Computed values

compound; symmetry; system; functional; remark; result; lab value
Mo6W; No. 12; -; DFT-PBE; -; cell volume per atom 15.8 Å³ per atom; -
PbMg4P2As2; No. 123; neutral lead-on-arsenic antisite defect (8-fold site), 36-atom cell, from the pure elements; DFT-PBEsol; -; formation energy 2.04 eV; -
Pt2AgZn; P4/mmm; Al substituting for Ag, 1 in 8; DFT-PBE; -; "length of lattice vector a 2.875 Å; lattice parameter c 7.479 Å; avg. dopant–NN distance (12 neighbors) 2.837 Å; per-atom volume change ΔV/V_0 -0.843 %"; -
Al2Ga2InSb5; No. 160; (11-20) slab, 4.5 Å film; DFT-PBE; -; E_vac − E_CBM 3.79 eV; -
Ag4Zn2Si2S5O3; P1; -; WC; -; theoretical E_g 0.80 eV; -
Al2Mo3Ta3C4; No. 156; -; PW91; -; near-Fermi-level density of states (DOS, window half-width ≈ 0.4 eV) 0.494 states/eV per atom; -
wurtzite AlAs; No. 186; -; DFT-PBEsol; -; formation energy -0.43 eV atom⁻¹; AlAs (F-43m): formation enthalpy = -120 kJ/mol
Cu2HfP2; P-3m1; (0001) surface, 6.1 Å film; DFT-PBE; -; near-Fermi-level density of states (DOS, window half-width ≈ 0.2 eV) 0.193 states/eV per atom; -
AlIn2PSb2; No. 156; neutral indium-on-aluminum antisite defect, 24-atom cell, from the pure elements; DFT-PBE; doubtful: it includes the strain energy of another functional's geometry; formation energy 0.15 eV; -
BiSbSe2Te; -; sheet; DFT-r2SCAN; -; ionization potential 5.85 eV; -
RuO2; P42/mnm; neutral N interstitial, under +1% of biaxial strain in the (001) plane, 24-atom cell; DFT-PBEsol; -; near-Fermi-level density of states (DOS, window half-width ≈ 0.4 eV) 0.588 states/eV per atom; -
Ge3Si; No. 186; (10-10) slab, 3.4 Å film, hydrogen-capped; HSE06@PBE; -; E_vac − E_CBM 2.87 eV; -
Al13Ge2P12As3; No. 1; far pair; rSCAN; doubtful: it includes the strain energy of another functional's geometry; E_int of the pair (< 0 for attraction) -0.037 eV; -
Cs3CoF6; Fm-3m; -; DFT-PBE; not the ground state; cell volume per atom 22.0 Å³ per atom; -
Ir4ScLa; No. 216; neutral vacancy on the lanthanum sublattice, 24-atom cell; DFT-PBEsol; -; near-Fermi-level density of states (DOS, window half-width ≈ 0.4 eV) 0.805 states/eV per atom; -
Ti2SiGe; No. 31; (100) slab, 7.3 Å film; DFT-PBEsol; -; near-Fermi-level density of states (DOS, window half-width ≈ 0.2 eV) 0.722 states/eV per atom; -
Pt5S5Se3Te2; No. 8; bismuth at the platinum position (next to 1 S, 3 Se and 2 Te), 20% Bi; DFT (LDA); -; near-Fermi-level density of states (DOS, window half-width ≈ 0.4 eV) 0.294 states/eV per atom; -
Sn2SiGe3; No. 156; (11-20) slab, 8.5 Å film, hydrogen-capped; WC; -; E_vac − E_CBM 3.64 eV; -
rutile SnO2; -; (100) slab, 7.3 Å film; MACE-MPA-0+D3(BJ) (machine-learned potential); -; E_surf 1.48 J/m²; -
cubic BAs; F-43m; -; HSE06@PBE; -; theoretical E_g 1.85 eV; band gap = 1.82 eV (zincblende)
Ge2Si; I-4m2; -; DFT-r2SCAN; -; "theoretical maximum gap around the Fermi energy 0.724 eV; theoretical occupied-unoccupied gap 0.724 eV"; -
GeSc2Se2Te2; No. 160; neutral vacancy on the scandium sublattice (next to 3 Se and 3 Te), 28-atom cell; rVV10; -; near-Fermi-level density of states (DOS, window half-width ≈ 0.4 eV) 0.277 states/eV per atom; -
Ti2CN; No. 59; (001) slab, 12.0 Å film; DFT-r2SCAN; -; near-Fermi-level density of states (DOS, window half-width ≈ 0.2 eV) 0.279 states/eV per atom; -
PbAl; No. 12; (100) slab, 21.1 Å film; DFT-PBE; -; near-Fermi-level density of states (DOS, window half-width ≈ 0.2 eV) 0.473 states/eV per atom; -
GeSiO4; Cmmm; (100) surface, 15.3 Å film; DFT-r2SCAN; -; "average nearest-neighbour interatomic distance 1.775 Å; film thickness (nucleus to nucleus) 14.66 Å; closest atom–atom distance 1.681 Å"; -
beta-LiAl; Fd-3m; -; MS2; -; near-Fermi-level density of states (DOS, window half-width ≈ 0.4 eV) 0.121 states/eV per atom; -
Ru2N; No. 166; -; DFT-PBE; -; "near-Fermi-level density of states (DOS, window half-width ≈ 0.2 eV) 1.089 states/eV per atom; ⟨v_F⟩ 4.262 10⁵ m/s"; -
Ba2ZrTiO6; Amm2; -; DFT-PBEsol; -; cell volume per atom 13.8 Å³ per atom; -
GeSi2N4; No. 11; (010) slab, 5.9 Å film; PBEsol+D3; -; ionization potential 6.11 eV; -
In4AsP3; No. 215; -; GFN1-xTB (tight binding); -; "maximum zone-centre vibrational frequency of the computational cell 329.7 1/cm; energy relative to the composition-weighted average of InP and InAs in their F-43m forms -19.45 meV/atom"; -
β-Si3N4; -; -; PW91; -; "theoretical maximum gap around the Fermi energy 4.176 eV; theoretical occupied-unoccupied gap 4.176 eV"; Si3N4 (amorphous): band gap = 5.0 eV (298 K)
NbTaN2; No. 187; (11-20) slab, 8.8 Å film; DFT (LDA); doubtful: it includes the strain energy of another functional's geometry; E_surf 3.76 J/m²; -